crystal	case	functional	remark	initial-state In 1s binding energy relative to the average for indium in the defect-free film [eV]	change in the atom's initial-state In 1s binding energy on introducing the defect [eV]
In-Ga-Zn oxide (amorphous, 4:1:1 metal atomic ratio)	In atom (bonded to 6 O; 3.90 Å from the defect) at an O vacancy holding one H (charge +1; as H on metal; the missing O was bonded to 2 In, 1 Ga and 1 Zn; nearest metals Ga at 2.0 Å, Zn at 2.2 Å, In at 2.4 Å, In at 2.6 Å and In at 2.8 Å)	r²SCAN	not checked against measurements; a learned potential made the glass; without the cell's charged background, about 0.2 eV higher per unit of positive charge; with the core hole its sign may differ	0.07	0.15